Simulation summary

- (100)-oriented Cu4ZrSc3 surface in No. 123, top layer half a layer of Cu, then Sc3Zr: r²SCAN mean surface energy 1.75 J/m², mean tensile surface stress averaged over directions 0.9 N/m
- (110)-oriented Cd2Au4Ce surface in No. 139, top layer CeAu2, then Au and, on the other side, top layer Au, then 2 Cd: r²SCAN mean surface energy 0.89 J/m², mean tensile surface stress averaged over directions 1.6 N/m
- (100)-oriented Cu7Si surface in No. 225, top layer 4 Cu, then Cu3Si and, on the other side, top layer Cu3Si, then 4 Cu: r²SCAN mean surface energy 1.67 J/m², mean tensile surface stress averaged over directions 1.7 N/m
- (001)-oriented AlFe2B2 MAB phase surface, top layer AlB2, then 2 Fe and, on the other side, top layer 2 Fe, then AlB2: r²SCAN mean surface energy 3.22 J/m², mean tensile surface stress averaged over directions 0.8 N/m
- (100)-oriented RhNbSi surface in No. 62, top layer Rh, then Si and, on the other side, top layer Nb, then Nb: r²SCAN mean surface energy 2.95 J/m², mean tensile surface stress averaged over directions 3.1 N/m
- (001)-oriented Co2La5 surface in No. 15, top layer La, then La and La and, on the other side, top layer La, then La and Co: r²SCAN mean surface energy 0.86 J/m², mean tensile surface stress averaged over directions 1.0 N/m
- GeSi64 in P-43m, (110) surface, ending in half a plane of Si over GeSi16 and, on the other side, ending in half a plane of Si over 16 Si and 16 Si: r²SCAN mean surface energy 1.49 J/m², mean tensile surface stress averaged over directions 0.7 N/m
- (001)-oriented RhPtCa2O6 surface in No. 12, top layer CaO, then O and, on the other side, top layer O, then Pt: r²SCAN mean surface energy 1.68 J/m², mean tensile surface stress averaged over directions -0.6 N/m
- (111)-oriented AlFe4Sc surface in No. 216, top layer half a layer of Fe, then Sc and, on the other side, top layer half a layer of Fe, then Al: r²SCAN mean surface energy 2.05 J/m², mean tensile surface stress averaged over directions 1.3 N/m
- (110)-oriented Hg2Sr3 surface in No. 127, top layer Hg, then 2 Sr and, on the other side, top layer Sr, then Sr2Hg2: r²SCAN mean surface energy 0.51 J/m², mean tensile surface stress averaged over directions 0.6 N/m
- (0001)-oriented Pd2MgLaGe2 surface in No. 164, top layer La, then Ge and, on the other side, top layer Ge, then Pd: r²SCAN mean surface energy 1.35 J/m², mean tensile surface stress averaged over directions 0.5 N/m
- (0001)-oriented alpha-titanium silicon carbide surface, top layer Ti, then C and, on the other side, top layer Si, then Ti: r²SCAN mean surface energy 2.77 J/m², mean tensile surface stress averaged over directions -0.2 N/m
- AgCuHgGeTe4 in I-4, (101) surface, ending in half a plane of Hg over Te: r2SCAN+rVV10 mean surface energy 0.42 J/m², mean tensile surface stress averaged over directions 0.0 N/m
- Cr2GeC MAX phase in P63/mmc, (10-11) surface, ending in Ge over Cr and C and, on the other side, ending in Cr over C: r²SCAN mean surface energy 1.71 J/m², mean tensile surface stress averaged over directions 2.6 N/m
- Cu2HgGeSeS3 in Cm, (110) surface, ending in half a plane of Hg over Se and, on the other side, ending in half a plane of Hg over S: r²SCAN mean surface energy 0.41 J/m², mean tensile surface stress averaged over directions -0.1 N/m
- MgPdO3 in R3c, (10-11) surface, ending in O over Pd, O and Mg and, on the other side, ending in O over Mg, O and Pd: r²SCAN mean surface energy 2.27 J/m², mean tensile surface stress averaged over directions 0.2 N/m
- (0001)-oriented ZnNiLa surface in No. 189, top layer Ni2Zn3, then La3Ni and, on the other side, top layer La3Ni, then Ni2Zn3: r²SCAN mean surface energy 1.24 J/m², mean tensile surface stress averaged over directions 1.0 N/m
- (10-11)-oriented Ru2MgO6 surface in No. 150, top layer O (out of RuO3), then Ru and, on the other side, top layer RuO2 (out of RuO3), then 3 O: r²SCAN mean surface energy 1.45 J/m², mean tensile surface stress averaged over directions -1.2 N/m
- (01-12)-oriented Al5Mo surface in No. 167, top layer Al, then Al and Al and, on the other side, top layer Al, then Al and Mo: r²SCAN mean surface energy 1.41 J/m², mean tensile surface stress averaged over directions 1.1 N/m
- (110)-oriented InRuSc2C surface in No. 123, top layer RuInC, then 2 Sc and, on the other side, top layer 2 Sc, then RuInC: r²SCAN mean surface energy 1.92 J/m², mean tensile surface stress averaged over directions 1.8 N/m
- (110)-oriented InAu2Zr2 surface in No. 127, top layer half a layer of Zr, then 2 In and, on the other side, top layer half a layer of Zr, then Au: r²SCAN mean surface energy 1.54 J/m², mean tensile surface stress averaged over directions 2.8 N/m
- Ti2CS in P63/mmc, (10-11) surface, ending in Ti over C and, on the other side, ending in S over Ti and C: r²SCAN mean surface energy 2.05 J/m², mean tensile surface stress averaged over directions 1.4 N/m
- (100)-oriented Ga12PdY4 surface in No. 229, top layer half a layer of Ga, then Y4Ga2 and, on the other side, top layer half a layer of Ga, then PdGa8: r²SCAN mean surface energy 1.24 J/m², mean tensile surface stress averaged over directions 1.3 N/m
- (201)-oriented Fe5O7 surface in No. 12, top layer O, then FeO and, on the other side, top layer FeO, then Fe: r²SCAN mean surface energy 1.44 J/m², mean tensile surface stress averaged over directions -2.0 N/m